Calculated properties

When AlBr3 (aluminium bromide) in C2/m, No. 12 is calculated with DD-r2SCANH, the theoretical band gap is 6.25 eV. We ran rev-vdW-DF2 on Pt1 Rh2 Y1 in C2/m, No. 12 and found that its density of states N(E) averaged over approximately EF ± 0.4 eV is 0.701 states/eV per atom. We ran GGA-PBEsol on Ag substituting for Pd in BaPdZn2 in Cmcm (1 in 8) and found that its density of states N(E) averaged over approximately EF ± 0.4 eV is 0.479 states/eV per atom. When Zr substituting for Hf in ScHfP2 in I41/amd (1 in 8) is calculated with r²SCAN, the density of states N(E) averaged over approximately EF ± 0.4 eV is 0.311 states/eV per atom. We ran r²SCAN on N incorporated on the O sublattice in Ag5 O6 Pb2 in P-31m, No. 162 (1 out of 12) and found that its substitution energy E_sub is 3.09 eV. When As2 Au1 In1 (010) in C2/m, No. 12 (thickness t = 7.4 Å) is calculated with rMS-RPBEl, the WF is 4.40 eV. We ran HSE on As incorporated on the Te sublattice (4-fold site) in Cd3 Hg3 Se2 Te4 in P1, No. 1 (1 out of 8) (remark: doubtful: it includes the strain energy of another functional's geometry) and found that its substitution energy E_sub is 1.49 eV. When Cr1 Li2 Na1 O4 (100) in I-42m, No. 121 (thickness t = 12.5 Å) is calculated with GGA-PBEsol, the E_surf is 0.64 J/m^2. We ran HSE12s+SOC on a (001)-oriented film of Lu2 O5 Zr1 (film thickness ~11 Å, plane indexed on the ordered lattice, Sc replacing the outermost Lu atoms) and found that its electron affinity is 1.26 eV. We ran optPBE-vdW on Pb3 S3 Se2 Sn2 (100) in I4mm, No. 107 (thickness t = 8.4 Å) (remark: doubtful: it includes the strain energy of another functional's geometry) and found that its E_surf is 0.33 J/m^2. We ran AM05 on Au1 Pt9 V2 in P4/mmm, No. 123 and found that its density of states N(E) averaged over approximately EF ± 0.4 eV is 1.028 states/eV per atom, its spin polarization P close to the Fermi level is 21.26 % and its maximum site-projected spin moment is 0.469 μ_B. When a free-standing 2D crystal of Ge1 Sb1 Te1 in Pnna, No. 52 (2 ML) is calculated with LDA, the ionization potential (IP) is 5.20 eV. We ran SevenNet-l3i5 (machine-learned potential) on In3Al6BC2 in C2/m and found that its E_f is 0.14 eV per atom. When Co1 In1 Ni2 Sb1 in P-6m2, No. 187 is calculated with optB88-vdW, the average volume per atom is 16.1 Å³ per atom. We ran v2-sregTM on CaPtSb in Pnma and found that its density of states N(E) averaged over approximately EF ± 0.4 eV is 0.386 states/eV per atom. We ran BEEF-vdW on Po1 Zr1 (10-10) in P63/mmc, No. 194 (thickness t = 6.5 Å) (remark: doubtful) and found that its density of states N(E) averaged over approximately EF ± 0.2 eV is 0.500 states/eV per atom. When Zn incorporated on the Ga sublattice (next to 1 Ga and 3 Pt) in Ga3 Pt1 Y3 in P-1, No. 2 (1 out of 12) is calculated with GGA-PBEsol, the substitution energy E_sub is 0.65 eV. We ran GGA-PBEsol on Hg incorporated on the Al sublattice (3-fold site) in Al3 Ir1 in P63/mmc, No. 194 (16.7% Hg substitution) and found that its density of states N(E) averaged over approximately EF ± 0.4 eV is 0.224 states/eV per atom. When ordered W0.5Mo0.5Ge (11-20) in P-6m2, No. 187 (thickness t = 7.9 Å) is calculated with PET-OMAD-S (machine-learned potential), the E_surf is 2.43 J/m^2. We ran HSE03 on Pd incorporated on the Ag sublattice (site 1 of 4) in Ag8 Ba3 in Immm, No. 71 (1 out of 24) and found that its density of states N(E) averaged over approximately EF ± 0.4 eV is 0.358 states/eV per atom. We ran AM05 on a neutral Ba vacancy (next to 6 As and 6 Au) in As4 Au2 Ba3 Zn2 in P-3m1, No. 164 (pure-element reservoirs, 33-atom supercell) (remark: doubtful: it includes the strain energy of another functional's geometry) and found that its defect formation energy is 4.45 eV. When a (110) film of Sr2V2O7 (about 12 Å thick (on the ordered crystal's own axes), with Se for the outermost O) is calculated with HSE, the electron affinity is 3.75 eV. When ordered W0.5Mo0.5 (010) in Amm2, No. 38 (thickness t = 4.4 Å) is calculated with HSE (remark: doubtful: it includes the strain energy of another functional's geometry), the E_surf is 3.33 J/m^2. When ordered ZnGa1.5Al0.25In1.25 in C2/m, No. 12 is calculated with HSE, the theoretical band gap is 0.00 eV.